[DFT-r2SCAN] a-InGaO (In:Ga = 1:5), Ga atom (with a share of the trapped electrons; neighbours O at 1.89, 1.95 and 1.98 Å; nearest metal Ga at 2.59 Å; 1.41 Å from the defect) at an O vacancy (charge 0; the missing O was bonded to 3 Ga; nearest metals Ga at 1.4 Å, Ga at 1.6 Å, Ga at 2.8 Å, Ga at 3.2 Å and Ga at 3.4 Å) (remark: such values missed their lab check; a learned potential made the glass): quadrupole coupling C_Q of ⁷¹Ga = -20.8 MHz, field-gradient asymmetry η = 0.68
[LAK on r2SCAN geometries] a-In–Ga–Zn–O with cation ratio In:Ga:Zn = 1:1:4, Ga atom (bonded to 5 O; to 4 O without the defect; 2.71 Å from the defect) at interstitial H (charge -1; as a hydroxyl; nearest metals Zn at 2.4 Å, Ga at 2.6 Å, Zn at 2.6 Å, Ga at 2.7 Å and Zn at 2.8 Å) (remark: such values missed their lab check; a learned potential made the glass; the structure isn't a minimum in HSE06; it may ionize in a larger cell; metals trap two of the electrons, and in HSE06 such forms are almost never as stable as charge +1; includes a lasting rearrangement of the glass; the sign means little, as η is near 1): quadrupole coupling C_Q of ⁷¹Ga = 19.5 MHz
[DFT-r2SCAN] Ga2O3 in the amorphous phase, Ga atom (bonded to 4 O; 3.55 Å from the defect) at an O vacancy (charge 0; the missing O was bonded to 3 Ga; nearest metals Ga at 1.4 Å, Ga at 1.7 Å, Ga at 2.5 Å, Ga at 3.3 Å and Ga at 3.4 Å) (remark: such values missed their lab check; a learned potential made the glass): quadrupole coupling C_Q of ⁷¹Ga = 16.0 MHz, field-gradient asymmetry η = 0.21
[HSE06 on r2SCAN geometries] amorphous In-Ga-Zn oxide (In:Ga:Zn = 1:4:1), Ga atom (bonded to 4 O; 2.36 Å from the defect) at interstitial H (charge -1; as a hydroxyl; nearest metals Zn at 2.4 Å, Ga at 2.4 Å, Ga at 2.4 Å, Ga at 2.5 Å and Ga at 2.7 Å) (remark: such values missed their lab check; a learned potential made the glass; metals trap two of the electrons, and in HSE06 such forms are almost never as stable as charge +1; includes a lasting rearrangement of the glass): quadrupole coupling C_Q of ⁷¹Ga = -17.9 MHz
[LAK on r2SCAN geometries] a-InGaO (In:Ga = 1:2), Ga atom (bonded to 5 O; 3.85 Å from the defect) at an O vacancy (charge 0; the missing O was bonded to 3 In and 1 Ga; nearest metals In at 1.7 Å, Ga at 2.1 Å, In at 2.3 Å, In at 2.4 Å and Ga at 3.0 Å) (remark: such values missed their lab check; a learned potential made the glass): quadrupole coupling C_Q of ⁷¹Ga = 16.8 MHz
[LAK on r2SCAN geometries] a-In–Ga–Zn–O with cation ratio In:Ga:Zn = 2:1:3, Ga atom (bonded to 4 O at 1.81 to 1.89 Å), quenched structure 6, no defects (remark: such values missed their lab check; a learned potential made the glass): quadrupole coupling C_Q of ⁷¹Ga = 15.5 MHz
[HSE06 on r2SCAN geometries] a-GaZnO (Ga:Zn = 5:1), Ga atom (bonded to 6 O; 3.92 Å from the defect) at interstitial H (charge +1; as a hydroxyl; nearest metals Ga at 2.3 Å, Ga at 2.8 Å, Ga at 2.9 Å, Zn at 2.9 Å and Ga at 3.1 Å) (remark: such values missed their lab check; a learned potential made the glass): quadrupole coupling C_Q of ⁷¹Ga = 5.1 MHz
[DFT-r2SCAN] a-InGaO (In:Ga = 2:1), Ga atom (bonded to 6 O; 3.72 Å from the defect) at an O vacancy holding one H (charge +1; as H on metal; the missing O was bonded to 2 In and 2 Ga; nearest metals In at 1.9 Å, Ga at 2.0 Å, In at 2.1 Å, Ga at 2.9 Å and Ga at 3.6 Å) (remark: such values missed their lab check; a learned potential made the glass; includes a lasting rearrangement of the glass): quadrupole coupling C_Q of ⁷¹Ga = 23.6 MHz, field-gradient asymmetry η = 0.61
[LAK on r2SCAN geometries] a-In–Ga–Zn–O with cation ratio In:Ga:Zn = 1:3:6, Ga atom (bonded to 4 O; 3.77 Å from the defect) at an O vacancy (charge +2; the missing O was bonded to 1 Ga and 3 Zn; nearest metals Ga at 2.0 Å, Zn at 2.1 Å, Zn at 2.7 Å, Zn at 2.8 Å and Ga at 3.4 Å) (remark: such values missed their lab check; a learned potential made the glass; the sign means little, as η is near 1): quadrupole coupling C_Q of ⁷¹Ga = -12.8 MHz
[LAK on r2SCAN geometries] a-In–Ga–Zn–O with cation ratio In:Ga:Zn = 1:1:2, Ga atom (bonded to 4 O and 1 H; to 4 O without the defect; 1.73 Å from the defect) at interstitial H (charge -1; as H on metal; nearest metals Zn at 1.6 Å, Ga at 1.7 Å, Ga at 3.5 Å, In at 3.5 Å and In at 3.6 Å) (remark: such values missed their lab check; a learned potential made the glass; usually not the lowest form at this charge): quadrupole coupling C_Q of ⁷¹Ga = 9.8 MHz
[LAK on r2SCAN geometries] amorphous Ga-Zn oxide (Ga:Zn = 1:1), Ga atom (bonded to 4 O at 1.82 to 1.96 Å), defect-free, quenched sample 4 (remark: such values missed their lab check; a learned potential made the glass): quadrupole coupling C_Q of ⁷¹Ga = -28.8 MHz
[LAK on r2SCAN geometries] a-InGaO (In:Ga = 1:1), Ga atom (bonded to 5 O; 2.73 Å from the defect) at interstitial H (charge -1; as H on metal; nearest metals In at 1.7 Å, Ga at 2.7 Å, In at 2.8 Å, Ga at 2.8 Å and Ga at 3.4 Å) (remark: such values missed their lab check; a learned potential made the glass; usually not the lowest form at this charge): quadrupole coupling C_Q of ⁷¹Ga = 16.1 MHz
[LAK on r2SCAN geometries] a-InGaO (In:Ga = 3:1), Ga atom (bonded to 4 O at 1.79 to 1.89 Å), quenched structure 5, no defects (remark: such values missed their lab check; a learned potential made the glass): quadrupole coupling C_Q of ⁷¹Ga = -14.6 MHz
[DFT-r2SCAN] a-GaZnO (Ga:Zn = 2:1), Ga atom (with a share of the trapped electrons; neighbours O at 1.89, 1.95 and 1.98 Å; nearest metal Ga at 2.64 Å; 1.38 Å from the defect) at an O vacancy (charge 0; the missing O was bonded to 3 Ga; nearest metals Ga at 1.4 Å, Ga at 1.5 Å, Ga at 2.8 Å, Ga at 3.4 Å and Ga at 3.6 Å) (remark: such values missed their lab check; a learned potential made the glass; includes a lasting rearrangement of the glass): quadrupole coupling C_Q of ⁷¹Ga = -22.3 MHz, field-gradient asymmetry η = 0.71
[LAK on r2SCAN geometries] amorphous In-Ga-Zn oxide (In:Ga:Zn = 1:2:1), Ga atom (bonded to 4 O at 1.83 to 1.90 Å), defect-free, quenched sample 6 (remark: such values missed their lab check; a learned potential made the glass): quadrupole coupling C_Q of ⁷¹Ga = 14.4 MHz
[HSE06 on r2SCAN geometries] a-In–Ga–Zn–O with cation ratio In:Ga:Zn = 2:3:1, Ga atom (bonded to 4 O; 3.98 Å from the defect) at an O vacancy (charge 0; the missing O was bonded to 2 In and 2 Ga; nearest metals Ga at 1.6 Å, In at 2.0 Å, In at 2.2 Å, Ga at 2.2 Å and Zn at 3.5 Å) (remark: such values missed their lab check; a learned potential made the glass): quadrupole coupling C_Q of ⁷¹Ga = 20.2 MHz